{"compound": "adsorbed SiI₄ on silicon-terminated MoSi₂(101̄1) (hexagonal polymorph)", "method": "r2SCAN+rVV10//rev-vdW-DF2", "remark": "the same calculation in rev-vdW-DF2 missed its lab check on binding energies", "harmonic-oscillator adsorption free energy at 10 Pa, 200 °C [eV]": 0.59, "harmonic-oscillator adsorption free energy at 10 Pa, 300 °C [eV]": 0.86, "harmonic-oscillator adsorption free energy at 10 Pa, 400 °C [eV]": 1.12}
{"compound": "loss of one H atom from adsorbed AlH(CH₂CHCH₂) to the Al/Ni-terminated NiAl(110) surface, leaving Al(CH₂CHCH₂)* and H*", "method": "r2SCAN+rVV10//rev-vdW-DF2", "remark": "this method puts whole depositions too far uphill", "reaction energy with each species adsorbed separately [eV]": -0.16}
{"compound": "cyclo[CCH(O)CH₂CHCHCH](ads) + O(ads) → cyclo[CCH(O)CHCHCHCH](ads) + OH(ads) on Ru(101̄1)", "method": "RPBE//rev-vdW-DF2", "remark": "a much lower path may exist", "E_a relative to separately adsorbed reactants [eV]": 1.66}
{"compound": "Rb–In pair (neutral atoms, isolated)", "system": "in the lowest electronic state located", "method": "scalar-relativistic r2SCAN", "highest occupied one-electron energy level at an internuclear separation of 1.3 Å [eV]": -3.39, "highest occupied one-electron energy level at an internuclear separation of 1.4 Å [eV]": -3.31, "highest occupied one-electron energy level at an internuclear separation of 1.5 Å [eV]": -3.23, "highest occupied one-electron energy level at an internuclear separation of 1.6 Å [eV]": -3.15, "highest occupied one-electron energy level at an internuclear separation of 1.8 Å [eV]": -3.00, "highest occupied one-electron energy level at an internuclear separation of 2 Å [eV]": -2.87}
{"compound": "hexagonal GaN (layered, sheets fixed flat) with an average Sc cation-site occupancy of 50% and the dopants in successively filled adjacent layers perpendicular to c", "system": "Ga₂₄Sc₂₄N₄₈ cell at its equilibrium lattice parameters", "method": "HSE06 on r2SCAN+rVV10 geometries", "remark": "not checked against measurements", "total energy relative to the wurtzite structure [meV per formula unit]": 97.9}
{"compound": "amorphous InGaZnO4 of low density (4.75 g/cm³)", "system": "metal with a share of the trapped electrons at an O vacancy holding one H (charge -1; with two electrons trapped on metals)", "method": "HSE06 on r2SCAN geometries", "remark": "such values missed their lab check; a learned potential made the glass; some sites may ionize in a larger cell; some sites aren't minima in HSE06; most sites are probably less stable than at charge +1", "magnitude of the ⁷¹Ga quadrupole coupling constant C_Q, averaged over 5 sites where the metal is Ga [MHz]": 24.9, "lowest gallium-71 quadrupolar coupling magnitude C_Q across 5 sites where the atom is gallium [MHz]": 10.1, "max abs(C_Q) of ⁷¹Ga for 5 sites with Ga as that atom [MHz]": 53.2, "SD (1σ) of absolute ⁷¹Ga C_Q values (5 Ga sites) [MHz]": 17.8}
{"compound": "Ce-doped o-HfO₂ (Pca2₁) at 6.25% of the cation sites, with the dopants layered in successive adjacent cation planes perpendicular to b", "system": "Hf₃₀Ce₂O₆₄ cell at its equilibrium lattice parameters", "method": "HSE06 on r2SCAN+rVV10 geometries", "remark": "not checked against measurements", "computed electronic band gap (counting any defect levels) [eV]": 4.0}
{"compound": "zinc-blende InP", "system": "Ga substitutional on P, N↑ − N↓ equivalent to 0 μB at q = +4 and 1 μB at q = +3, higher-lying local minimum at q = +3", "method": "DFT (r2SCAN)", "remark": "it has rearranged away from the named sites; one charge is never the lowest (negative U); such energies were too low in their lab check", "vertical emission energy for radiative electron capture at charge state +4 [eV]": 0.78, "Franck-Condon photoionization energy for hole release from charge +4 [eV]": 0.25}
{"compound": "La–Au pair (neutral atoms, isolated)", "system": "b = 0 trajectory on the lowest electronic state found, as a function of relative translational energy", "method": "scalar-relativistic PBE0", "remark": "not checked against measurements", "turning-point distance for a collision energy of 1000 eV [Å]": 0.778, "turning-point distance for a collision energy of 3000 eV [Å]": 0.575}
{"compound": "TiN", "space_group": "Fm3̄m", "system": "Clᵢ diffusion, at rest Cl takes a site of N and pushes that atom out, under 1 bar each of HCl and H2, as if the solution stayed dilute and no compound formed", "method": "r2SCAN+rVV10 + harmonic transition-state theory on rescaled r2SCAN geometries and vibrations", "remark": "not checked against measurements; the small cell strains the interstitial, raising its energy; the small cell strains the saddle, raising its energy", "common logarithm of the permeability coefficient in atoms per metre per second at 100 °C": -147.3, "common logarithm of the permeability coefficient in atoms per metre per second at 400 °C": -74.0, "common logarithm of the permeability coefficient in atoms per metre per second at 800 °C": -40.0}
{"compound": "gas-phase dissociative electron attachment e⁻ + GaMe2(OMe) → GaMe2 + OCH3⁻", "method": "CCSD(T)//ωB97X-D3(BJ)", "remark": "not checked against measurements", "thermochemical threshold at 0 K [eV]": 2.68}
{"compound": "(114)[11̄0] symmetric tilt boundary of C11b-WSi₂", "method": "RPBE", "remark": "not checked against measurements", "work of separation per unit area [J m⁻²]": 3.00}
{"compound": "Sn–Cs pair (neutral atoms, isolated)", "system": "lowest-energy state found, μ > 0 for Cs(δ+) polarity", "method": "scalar-relativistic r2SCAN", "dipole moment μ at an interatomic distance of 1.4 Å [D]": 5.51, "dipole moment μ at an interatomic distance of 1.5 Å [D]": 5.78, "dipole moment μ at an interatomic distance of 1.6 Å [D]": 5.96, "dipole moment μ at an interatomic distance of 1.8 Å [D]": 6.20, "dipole moment μ at an interatomic distance of 2 Å [D]": 6.39, "dipole moment μ at an interatomic distance of 2.2 Å [D]": 6.61}
{"compound": "α-Al₂O₃", "space_group": "R3̄c", "system": "Cl substitutional on O, charge state +1, free-carrier scattering neglected, defect concentration 1 × 10²⁰ cm⁻³, directionally averaged", "method": "r2SCAN + T-matrix and Boltzmann transport", "remark": "this method missed its lab check on dopants that give free carriers; the defect's scattering is probably a little low", "relative lowering of the 300 K lattice thermal conductivity [%]": 14, "defect-induced thermal resistivity at 300 K [m K/kW]": 4.1}
{"compound": "ordered Hf₀.₅Zr₀.₅O₂", "space_group": "Pc", "system": "Cu substitutional on Hf, net spin moment: 1 μB for charge -2, 0 μB for charge -3", "method": "DFT (r2SCAN)", "remark": "one vibration describes it poorly; the host also self-traps holes; such values missed their lab check", "FWHM at 0 K of the luminescence from hole capture by a centre of charge -3 [eV]": 0.45}
{"compound": "polar orthorhombic HfO₂", "space_group": "Pca2₁", "system": "interstitial C atom", "method": "r2SCAN with HSE06 band edges", "remark": "a lower state may be missing; the host's gap may be too narrow", "(0/−) defect level above the top of the valence band [eV]": 3.55, "(0/−) defect level below the bottom of the conduction band [eV]": 2.53, "(−/2−) defect level above the top of the valence band [eV]": 3.81, "(−/2−) defect level below the bottom of the conduction band [eV]": 2.27}